Simulation summary

1. tetragonal Ru2AlSi in P4/mmm, #123, iridium incorporated on the ruthenium sublattice, 1 in 16: LDA density of states N(E) averaged over approximately E_F ± 0.4 eV 0.394 states/eV per atom
2. trigonal VSnS2Se2 in P-3m1, #164, bismuth incorporated on the tin sublattice, 1 in 4: HSE06+D3(BJ) (remark: doubtful: the run may have ended in a false, metastable or unconverged electronic or spin state) density of states N(E) averaged over approximately E_F ± 0.4 eV 0.229 states/eV per atom, degree of spin polarisation around E_F 30.90 %, total spin moment per cell 4.011 μ_B, largest local magnetic moment (spin contribution) 1.592 μ_B
3. Cr5B2P in Fmmm, Sb substituting for Cr (9-fold site), 1 in 20: MS-PBEl density of states N(E) averaged over approximately E_F ± 0.4 eV 0.887 states/eV per atom
4. monoclinic Ba3Zn2Sn3Pb in Cm, #8: HSE density of states N(E) averaged over approximately E_F ± 0.4 eV 0.224 states/eV per atom, ΔE_mix vs. C2/m Ba3Zn2Sn4 and C2/m Ba3Zn2Pb4 6.351 meV/atom